Computed values

Calculations on a hafnium substitutional on indium in bixbyite In<sub>2</sub>O<sub>3</sub> (Ia-3) (charge +1, on the In site with 6 O at 2.13 to 2.23 Å, atom: O with 1 Hf at 2.08 Å and 3 In at 2.19 to 2.30 Å, 2.1 Å from the defect) with PBEsol ΔSCF on r²SCAN geometries (remark: such values missed their lab check) yield an O 1s core-electron binding energy shift (ΔCEBE) relative to the pristine lattice of 0.58 eV.
With r²SCAN ΔSCF, we obtain for an O atom (neighbours Zn at 1.86 Å (which has 4 O), In at 2.09 Å (5 O), In at 2.11 Å (6 O); 3.68 Å from the defect) at interstitial H (charge -1; as H on metal; nearest metals In at 1.8 Å, Ga at 2.4 Å, In at 2.6 Å, In at 3.2 Å and Zn at 3.4 Å) in amorphous In-Ga-Zn oxide (In:Ga:Zn = 2:1:1) (remark: not checked against measurements; a learned potential made the glass; usually not the lowest form at this charge; includes a lasting rearrangement of the glass; without the cell's charged background, about 0.2 eV higher per unit of positive charge) a XPS chemical shift ΔE<sub>b</sub> of the O 1s level relative to its mean in the defect-free film of -0.53 eV.
With LAK ΔSCF on r²SCAN geometries, we obtain for a hydroxyl's O at interstitial H (charge -1; with two electrons trapped on metals) in amorphous InGaZnO4 (remark: a learned potential made the glass; without the cell's charged background, about 0.2 eV higher per unit of positive charge; some sites may ionize in a larger cell; some sites aren't minima in HSE06; most sites include a lasting rearrangement of the glass; most sites are probably less stable than at charge +1) a site-averaged O 1s CLS (63 sites, site BE minus mean O BE in the defect-free film) of 1.21 eV, a lowest O 1s core-level shift among 63 sites, relative to the mean O 1s binding energy of the defect-free film of 0.07 eV, a maximum ΔE<sub>B</sub>(O 1s) over 63 sites, referenced to the mean for O in the defect-free film of 2.33 eV, an O 1s ⟨ΔE<sub>b</sub>⟩ over the 4 sites with bonds to 2 Ga (zero at the mean O binding energy of the film without defects) of 1.59 eV, a site-averaged oxygen 1s core-electron binding energy shift (ΔCEBE) for the 3 sites bonded to 2 gallium and 1 zinc atoms, relative to the oxygen mean in the defect-free film of 1.13 eV and a site-averaged oxygen 1s core-electron binding energy shift (ΔCEBE) for the 7 sites bonded to 1 gallium and 1 zinc atoms, relative to the oxygen mean in the defect-free film of 0.93 eV.
Calculations on an O atom (in a molecule with no bond to the surface; bonded to H and C; accepting an H bond from O, donating an H bond to O) of intact adsorbed iPrOH on trimethylsilylated α-cristobalite SiO<sub>2</sub>(101) (2.4 OSiMe3/nm², 2.4 OH/nm²) (adsorbate coverage of 0.61 per nm²) with HSE06 ΔSCF on r²SCAN+rVV10 geometries (remark: not checked against measurements; one of several forms of this termination) yield a core-level O 1s binding-energy shift (relative to O bonded to H and C in gaseous iPrOH) of -1.05 eV.
With HSE06 ΔSCF on r²SCAN+rVV10 geometries, we obtain for an O atom (bonded to C, and to 2 Hf of the surface) of intact adsorbed butanal on amorphous HfO2 with 6.7 OH per nm² (coverage 0.84 per nm²) (remark: not checked against measurements; one small patch, and a learned potential made the glass; a bond of the surface opens) a core-level O 1s binding-energy shift (relative to O bonded to C in gaseous butanal) of -2.31 eV.
With PBEsol ΔSCF on r²SCAN+rVV10 geometries, we obtain for an O atom (in a molecule with no bond to the surface; bonded to H and C; accepting an H bond from O, donating an H bond to O) of intact adsorbed hexafluoroacetylacetone (enol) on hydroxylated alpha-phase Al<sub>2</sub>O<sub>3</sub> (0001) with 15.3 × 10¹⁴ bridging OH groups per cm² (adsorbate coverage of 0.73 per nm²) (remark: not checked against measurements; at best metastable, as a reacted form is lower; less sure, as electrons probably drifted into a level that the hole pulls down) a core-level O 1s binding-energy shift (relative to O bonded to H and C in gaseous Hhfac) of -1.31 eV.
With r²SCAN ΔSCF on HSE06 geometries, we obtain for an O atom (bonded to 3 Si at 1.80 to 1.86 Å; 1.8 Å from the defect's centre; 2.1 Å into the amorphous Si3N4 from the interface) at a Si dangling bond (backed by three N) (charge +1; 2.0 Å into the amorphous Si3N4 from the interface) in a stack of SiO<sub>2</sub> over Si<sub>3</sub>N<sub>4</sub> (model #2) (remark: atoms' shifts narrowly missed their lab check; one small model of the interface) an O 1s BE shift vs. the same atom without the defect of 2.14 eV.
With r²SCAN ΔSCF, we obtain for a hydroxyl's O at interstitial H (charge -1; with two electrons trapped on metals) in amorphous indium gallium zinc oxide with an atomic ratio of In:Ga:Zn = 3:2:1 (remark: a learned potential made the glass; without the cell's charged background, about 0.2 eV higher per unit of positive charge; some sites may ionize in a larger cell; some sites include a lasting rearrangement of the glass; most sites are probably less stable than at charge +1) a site-averaged O 1s CLS (8 sites, site BE minus mean O BE in the defect-free film) of 0.96 eV, a lowest O 1s core-level shift among 8 sites, relative to the mean O 1s binding energy of the defect-free film of 0.41 eV and a maximum ΔE<sub>B</sub>(O 1s) over 8 sites, referenced to the mean for O in the defect-free film of 1.28 eV.
With PBEsol ΔSCF on HSE06 geometries, we obtain for an O atom (bonded to 1 H at 0.97 Å, 2 In at 2.13 to 2.18 Å and 1 Hf at 2.49 Å; bonded to the added H; 0.7 Å into the amorphous In2O3 from the interface) at an O vacancy with added 2 H (charge +4; 2.1 Å into the amorphous In2O3 from the interface) in a stack of amorphous HfO<sub>2</sub>/amorphous In<sub>2</sub>O<sub>3</sub> heterostructure (remark: atoms' shifts narrowly missed their lab check; one small model of the interface; the passivant doesn't stay bonded at the defect) an O 1s BE shift vs. the same atom without the defect of 2.66 eV, an initial-state contribution to the O 1s core-level shift relative to the same atom without the defect of 1.99 eV and a screening part of the defect-induced O 1s core-level shift (same atom, with vs. without the defect) of 0.67 eV.
With r²SCAN ΔSCF, we obtain for an O atom (neighbours Ga at 1.86 Å (which has 4 O), Ga at 2.02 Å (6 O), Ga at 2.13 Å (5 O), Ga at 2.20 Å (4 O); 2.82 Å from the defect) at an O vacancy holding two H (charge 0; as two H on metals; the missing O was bonded to 1 In and 2 Ga; nearest metals Ga at 2.1 Å, Ga at 2.4 Å, In at 2.5 Å, Ga at 2.9 Å and Ga at 3.3 Å) in amorphous In-Ga-Zn oxide (In:Ga:Zn = 1:4:1) (remark: not checked against measurements; a learned potential made the glass) a XPS chemical shift ΔE<sub>b</sub> of the O 1s level relative to its mean in the defect-free film of -0.10 eV.
With r²SCAN ΔSCF on r²SCAN+rVV10 geometries, we obtain for an O atom (in OH; bonded to H, and to 3 Cu of the surface) of reacted HO2 (split into OH (on Cu) and O (on Cu)) on uncovered (111) face of copper (adsorbate coverage of 1.14 per nm²) (remark: not checked against measurements; other products may be lower) a XPS chemical shift of O 1s vs. O bonded to 2 H in H<sub>2</sub>O(g) (adsorbate-free surface work function added) of -3.89 eV, an oxygen 1s chemical shift (initial-state part, relative to oxygen bonded to 2 H in H<sub>2</sub>O vapour, after adding the work function of the surface without adsorbates) of 1.07 eV and a core-hole relaxation component of the oxygen 1s binding energy shift relative to O bonded to 2 H in an isolated H<sub>2</sub>O molecule, vacuum-aligned by adding the work function of the adsorbate-free slab of -4.96 eV.
Calculations on an O atom (bonded to 1 Si at 1.65 Å and 2 Hf at 2.14 to 2.32 Å; 2.3 Å from the defect's centre; 1.2 Å into the amorphous HfO2 from the interface) at an O vacancy (charge +2; 2.7 Å into the amorphous HfO2 from the interface) in a stack of amorphous HfO2 on amorphous SiO2 with r²SCAN ΔSCF on HSE06 geometries (remark: atoms' shifts narrowly missed their lab check; one small model of the interface; includes a wider rearrangement of the stack) yield an O 1s core-level shift with respect to the mean binding energy in the interior of a-HfO<sub>2</sub> without the defect of 2.06 eV.
Calculations on an O atom (of a hydroxyl; neighbours Zn at 2.02 Å (which has 4 O), In at 2.24 Å (5 O); H at 0.985 Å; 0.98 Å from the defect) at interstitial H (charge -1; as a hydroxyl; nearest metals Zn at 2.4 Å, Zn at 2.4 Å, Zn at 2.6 Å, In at 2.6 Å and In at 2.7 Å) in amorphous indium gallium zinc oxide with an atomic ratio of In:Ga:Zn = 3:1:2 with r²SCAN ΔSCF (remark: a learned potential made the glass; it may ionize in a larger cell; metals trap two of the electrons, and in HSE06 such forms are almost never as stable as charge +1; without the cell's charged background, about 0.2 eV higher per unit of positive charge) yield a XPS chemical shift ΔE<sub>b</sub> of the O 1s level relative to its mean in the defect-free film of 0.88 eV.
With HSE06 ΔSCF on r²SCAN geometries, we obtain for an O atom (neighbours Ga at 1.93 Å (which has 5 O), Zn at 1.98 Å (4 O), In at 2.20 Å (6 O), In at 2.26 Å (5 O); 2.48 Å from the defect) at an O vacancy holding one H (charge +1; as H on metal; the missing O was bonded to 3 In and 1 Zn; nearest metals In at 2.1 Å, In at 2.3 Å, Zn at 2.3 Å, In at 2.4 Å and Zn at 3.2 Å) in amorphous indium gallium zinc oxide with an atomic ratio of In:Ga:Zn = 4:2:3 (remark: not checked against measurements; a learned potential made the glass; without the cell's charged background, about 0.2 eV higher per unit of positive charge) a XPS chemical shift ΔE<sub>b</sub> of the O 1s level relative to its mean in the defect-free film of -0.05 eV.
Calculations on an O atom (bonded to 3 Al at 1.76 to 1.98 Å; 4.8 Å into the amorphous Al2O3 from the SiO2/Al2O3 interface nearest the channel's lower face) in a stack of Al<sub>2</sub>O<sub>3</sub>/SiO<sub>2</sub>/Si(001) with r²SCAN ΔSCF on HSE06 geometries (remark: atoms' shifts narrowly missed their lab check; one small model of the interface; a final state kept from drawing electrons into an empty level; includes this model's interface dipole) yield an O 1s BE shift (vs. mean line inside the a-SiO<sub>2</sub> on top of the channel) of -0.07 eV.
Calculations on an O atom (neighbours Zn at 2.05 Å (which has 4 O), Zn at 2.05 Å (4 O), Zn at 2.13 Å (3 O), In at 2.16 Å (5 O); 1.91 Å from the defect) at an O vacancy (charge 0; the missing O was bonded to 1 In and 3 Zn; nearest metals Zn at 1.4 Å, Zn at 1.8 Å, In at 2.0 Å, Zn at 2.5 Å and Zn at 3.1 Å) in amorphous indium zinc oxide with an atomic In:Zn ratio of 1:3 with r²SCAN ΔSCF (remark: not checked against measurements; a learned potential made the glass; the structure isn't a minimum in HSE06) yield a XPS chemical shift ΔE<sub>b</sub> of the O 1s level relative to its mean in the defect-free film of -0.16 eV.